Au₂RuMoO₆ (Pc, No. 7) by r2SCAN meta-GGA → density 8.86 g/cm³, energy above competing phases 109 meV/atom, cohesive energy 4.68 eV/atom
TiCoNi2Sb4 (P3m1) by r2SCAN+rVV10 → density 8.02 g/cm³, energy above competing phases 53 meV/atom, cohesive energy 4.21 eV/atom, states at Fermi level 0.40 per eV per atom
spinel cobalt(II,III) oxide by r2SCAN+U → density 6.05 g/cm³ [lab value: density 6.07 g/cm³ (288 to 298 K)]
boron (C2, No. 5), nonmagnetic calculation by r2SCAN meta-GGA → density 2.40 g/cm³, cohesive energy 6.12 eV/atom, states at Fermi level 0.196 per eV per atom [lab value: B (H-154 (hexagonal)): density 2.33 g/cm³ (powder); B (β-rhombohedral, R-3m): cohesive energy 570 kJ/mol, or 5.91 eV per atom (enthalpy of sublimation)]
Ge2Si3Se5 (Pnma) by r2SCAN+rVV10 → density 4.59 g/cm³, energy above competing phases 309 meV/atom, cohesive energy 3.68 eV/atom
TaGa₂Ge₂ (Pmma, No. 51) by r2SCAN meta-GGA → density 8.54 g/cm³, energy above competing phases 64 meV/atom, cohesive energy 4.37 eV/atom, states at Fermi level 0.20 per eV per atom
CsScGeI6 (F-43m) by r2SCAN+rVV10 → density 4.24 g/cm³, energy above competing phases 141 meV/atom, cohesive energy 3.00 eV/atom
Th4Mn2Ni8Be3Si3As4N4 (I4/mmm) by r2SCAN meta-GGA → density 7.95 g/cm³, energy above competing phases 203 meV/atom, cohesive energy 5.26 eV/atom, states at Fermi level 0.30 per eV per atom
Ba₄Sr₂Sn₃Tc₃O₁₈ (P-1, No. 2) by HSE06 hybrid DFT → density 6.66 g/cm³, energy above competing phases 26 meV/atom
Cs₄LiMgFe₂(CN)₁₂ (R-3m, No. 166) by r2SCAN meta-GGA → density 2.86 g/cm³, energy above competing phases 64 meV/atom, cohesive energy 5.43 eV/atom, states at Fermi level 0.21 per eV per atom
1T-SnSe2 (P-3m1) by r2SCAN+rVV10 → density 5.82 g/cm³, energy above competing phases -67 meV/atom, cohesive energy 3.40 eV/atom [lab value: density 6.01 g/cm³ (trigonal), cohesive energy 3.03 eV per atom (heats of formation)]
Co₂Al₂S₅ (R3m, No. 160) by r2SCAN+rVV10 → density 3.60 g/cm³, cohesive energy 4.53 eV/atom, states at Fermi level 0.124 per eV per atom
Sn₄GeS₁₀ (R-3m, No. 166) by r2SCAN+rVV10 → density 3.28 g/cm³, energy above competing phases 135 meV/atom, cohesive energy 3.61 eV/atom
ZrSi2N4 (Pbca) by r2SCAN meta-GGA → density 4.31 g/cm³, energy above competing phases 46 meV/atom, cohesive energy 6.29 eV/atom
Sn2GeO6 (Pnnm) by r2SCAN+rVV10 → density 6.77 g/cm³, cohesive energy 5.02 eV/atom
Te₂Se (P6₃mc, No. 186) by r2SCAN+rVV10 → density 6.07 g/cm³, energy above competing phases 56 meV/atom, cohesive energy 2.53 eV/atom
Al₆O₈(O₂) (C2/m, No. 12) by r2SCAN+rVV10 → density 3.61 g/cm³, energy above competing phases 75 meV/atom, cohesive energy 6.27 eV/atom
NbRhGe (Pnma) by r2SCAN meta-GGA → density 9.66 g/cm³, energy above competing phases -109 meV/atom, cohesive energy 5.92 eV/atom, states at Fermi level 0.20 per eV per atom
Sc16IrZnGa6Al8 (Fm-3m) by r2SCAN meta-GGA → density 4.47 g/cm³, energy above competing phases 71 meV/atom, cohesive energy 4.27 eV/atom, states at Fermi level 0.41 per eV per atom
WO2 (P21/m), no spin by r2SCAN meta-GGA → density 9.57 g/cm³, cohesive energy 6.40 eV/atom, states at Fermi level 0.203 per eV per atom [lab value: WO2 (P21/c): density 10.8 g/cm³, cohesive energy 6.63 eV per atom (atomization enthalpy at 298 K, from measured heats, thermochemical cycle)]
InGa3Se6 (P1) by r2SCAN+rVV10 → density 5.14 g/cm³, energy above competing phases 13 meV/atom, cohesive energy 3.48 eV/atom
chromium dioxide (Pbcn, No. 60) by r2SCAN+U → density 4.96 g/cm³, energy above competing phases 35 meV/atom, states at Fermi level 0.21 per eV per atom [lab value: CrO2 (tetragonal, P42/mnm): density 4.89 g/cm³ (298 K)]
manganese orthosilicate (Fddd, No. 70) by r2SCAN+U+rVV10 → density 4.29 g/cm³ [lab value: Mn2SiO4 (olivine, Pnma): density 4.1545 g/cm³ (298 K, X-ray diffraction)]
(NH₄)₄P₄O₁₂ (Cmce, No. 64) by r2SCAN+rVV10 → density 1.86 g/cm³, energy above competing phases -33 meV/atom, cohesive energy 4.25 eV/atom [lab value: density 1.79 g/cm³ (ammonium tetrametaphosphate, single crystal, directly measured density)]
NiFe₂Cl₆ (Pnnm, No. 58) by r2SCAN+U+rVV10 → density 3.51 g/cm³, energy above competing phases 31 meV/atom
GdV (P-3m1, No. 164) by r2SCAN meta-GGA → density 6.81 g/cm³, energy above competing phases 112 meV/atom, cohesive energy 4.23 eV/atom, states at Fermi level 0.80 per eV per atom
Ti₃CrC (P2₁/m, No. 11) by r2SCAN meta-GGA → density 4.93 g/cm³, energy above competing phases 66 meV/atom, cohesive energy 5.42 eV/atom, states at Fermi level 0.71 per eV per atom
AuGeSe₃ (C2/m, No. 12) by r2SCAN+rVV10 → density 6.41 g/cm³, energy above competing phases 73 meV/atom, cohesive energy 3.34 eV/atom, states at Fermi level 0.19 per eV per atom
Li₇O₂ (P2₁/m, No. 11) by r2SCAN meta-GGA → density 1.21 g/cm³, energy above competing phases 78 meV/atom, cohesive energy 3.10 eV/atom, states at Fermi level 0.17 per eV per atom
SrHfPtAu₂ (P2₁/m, No. 11) by r2SCAN meta-GGA → density 12.90 g/cm³, energy above competing phases 57 meV/atom, cohesive energy 5.04 eV/atom, states at Fermi level 0.39 per eV per atom
CoAlCrBSe₆ (P-1, No. 2) by r2SCAN+rVV10 → density 5.20 g/cm³, energy above competing phases 146 meV/atom, cohesive energy 3.98 eV/atom
Hf₂TiN₄ (Pnma, No. 62) by r2SCAN meta-GGA → density 9.84 g/cm³, energy above competing phases 115 meV/atom, cohesive energy 6.93 eV/atom